Calculated properties

We ran r2SCAN on AlCa5NbO25Si5Ti3 (space group P-1) and found that its mean net atomic charge of Ca from Bader analysis is 1.64 e, its mean net atomic charge of Al from Bader analysis is 2.61 e, its mean net atomic charge of Ti from Bader analysis is 2.40 e, its mean net atomic charge of Nb from Bader analysis is 2.93 e, its mean net atomic charge of Si from Bader analysis is 3.31 e and its mean net atomic charge of O from Bader analysis is -1.50 e.

We ran r2SCAN on Au2La3Mg2Si4 (space group Immm) and found that its mean net atomic charge of La from Bader analysis is 1.57 e, its mean net atomic charge of Mg from Bader analysis is 1.51 e, its mean net atomic charge of Au from Bader analysis is -1.40 e and its mean net atomic charge of Si from Bader analysis is -1.23 e.

We ran r2SCAN on Ag2O4Te (space group Fddd) and found that its main component Vzz of the EFG tensor at Ag is 10.7 ×10²¹ V/m², its Ag quadrupolar asymmetry parameter ηQ is 0.57, its main component Vzz of the EFG tensor at Te is -0.91 ×10²¹ V/m², its Te quadrupolar asymmetry parameter ηQ is 0.95, its main component Vzz of the EFG tensor at O is 14.4 ×10²¹ V/m² and its O quadrupolar asymmetry parameter ηQ is 0.22.

We ran r2SCAN on As7GeHf4 (space group Pm) and found that its formation enthalpy is -0.82 eV per atom.

We ran r2SCAN on Na2Sr(CO3)2 (space group R-3) and found that its energy offset between the first and second valence bands is 0.01 eV.

We ran HSE06 on InMoS2 (space group P63/mmc) and found that its calculated SOC-corrected band gap is 0.00 eV.

When AgAuSrZn (space group R3m) is calculated with r2SCAN, the lightness (L*) is 87, the CIE a* is 0.00, the yellowness (b*) is 5 and the colour coordinate C* (CIELAB) is 5.

When Cr2CoRh (space group Pmmm) is calculated with r2SCAN, the formation enthalpy is 0.05 eV per atom.

When Nb2Ta (space group I4/mmm) is calculated with r2SCAN, the Ta 5d PDOS per atom integrated over occupied states is 3.9, the centre of gravity of the occupied Ta 5d states with respect to the Fermi energy is -1.67 eV, the Nb 4d PDOS per atom integrated over occupied states is 4.3 and the centre of gravity of the occupied Nb 4d states with respect to the Fermi energy is -1.66 eV.

When La6P2SeTe3 (space group C2/m) is calculated with r2SCAN+rVV10, the N(EF) with SOC is 0.39 per eV per atom.

When Ni3S16Ta4 (space group C2/m) is calculated with r2SCAN+rVV10, the Ni 3d PDOS per atom integrated over occupied states is 8.5, the centre of gravity of the occupied Ni 3d states with respect to the Fermi energy is -3.01 eV, the Ta 5d PDOS per atom integrated over occupied states is 3.7, the S 3p PDOS per atom integrated over occupied states is 4.4 and the centre of gravity of the occupied S 3p states with respect to the Fermi energy is -3.62 eV.

When CeNiRbSe3 (space group Cmcm) is calculated with r2SCAN+rVV10, the conduction-band effective mass is 14.00 m_e.

When O8Sr6Ti (space group Fm-3m) is calculated with r2SCAN, the conduction-band effective mass is 1.40 m_e.

When O8PuSe2Sr (space group P-1) is calculated with r2SCAN+U, the formation enthalpy is -2.04 eV per atom.

We ran r2SCAN on Al3Au2Hf3Ni (space group P-62m) and found that its main component Vzz of the EFG tensor at Hf is -13.9 ×10²¹ V/m², its Hf quadrupolar asymmetry parameter ηQ is 0.87, its abs(CQ) for Hf is 1135 MHz, its highest Hf NQR frequency is 223 MHz, its main component Vzz of the EFG tensor at Ni is -2.02 ×10²¹ V/m² and its Ni quadrupolar asymmetry parameter ηQ is 0.00.

When Ni4PdPt (space group Pmmm) is calculated with r2SCAN, the ε2 at 0.5 eV excluding the intraband (Drude) term is 82, the ε2 at 0.75 eV excluding the intraband (Drude) term is 45, the ε2 at 1 eV excluding the intraband (Drude) term is 38, the ε2 at 1.25 eV excluding the intraband (Drude) term is 38, the ε2 at 1.5 eV excluding the intraband (Drude) term is 34 and the ε2 at 2 eV excluding the intraband (Drude) term is 21.

When FePt3Ga (space group C2/c) is calculated with r2SCAN, the formation enthalpy is -0.45 eV per atom.

We ran r2SCAN on VRhIrPt (space group Pmmm) and found that its magnitude of the V spin magnetic moment with spin-orbit coupling is 0.94 μB, its magnitude of the Rh spin magnetic moment with spin-orbit coupling is 0.16 μB, its magnitude of the Ir spin magnetic moment with spin-orbit coupling is 0.20 μB and its total spin magnetic moment with spin-orbit coupling is 0.58 μB per formula unit.

We ran r2SCAN on K3NpPu2O9 (space group P-3m1) and found that its formation enthalpy is -2.88 eV per atom.

We ran r2SCAN on CsO8TeV2 (space group P-3) and found that its wavelength at the reflectance minimum is 620 nm and its minimum reflectance of the dip is 2 %.

When CrIn3Ti4 (space group P4/mmm) is calculated with r2SCAN, the normalized volume derivative of the magnetic moment, (V/M)(dM/dV) is 3.52 and the bulk modulus B is 109 GPa.

When alpha-CdO4U is calculated with r2SCAN, the O 2p PDOS per atom integrated over occupied states is 4.7 and the occupied O 2p band center relative to the valence band maximum is -2.08 eV.

When F7Li2Mg2Rb (space group I4/mmm) is calculated with r2SCAN, the conduction-band effective mass is 0.56 m_e.

When iridium-193 Mössbauer spectra of B2Ir5Mg2Si (space group P4/mbm) is calculated with r2SCAN, the average Mössbauer isomer shift (IS) referenced to iridium metal is -0.45 mm/s.